First-principles data

Q: What does optB88-vdW//rev-vdW-DF2 give for the reaction Al(N(CH3)2)2(Cp)* → Al(N(CH3)2)2* + (Cp)* on Al/Cu-terminated θ-CuAl2(101) (remark: the same calculation in rev-vdW-DF2 missed its lab check; the surface itself rearranges; the saddle has no imaginary mode on a rigid slab)?
A: The activation barrier from the adsorbed reactant is 0.36 eV.

Q: What does rev-vdW-DF2 give for the reaction Mo(N(CH3)2)3(NH)* → Mo(N(CH3)2)2(NH)* + N(CH3)2* on Mo/N-terminated β-Mo2N(001) (remark: this method missed its lab check)?
A: The activation barrier from the adsorbed reactant is 0.87 eV.